r2SCAN+rVV10 run on Pt₃Ni₃CoFe (C2/m, No. 12) (remark: doubtful: the cell and its end members may not have kept one structure) finished: energy of mixing from FeCoPt6 and FeCoNi6 in the Fm-3m structure = -36.98 meV/atom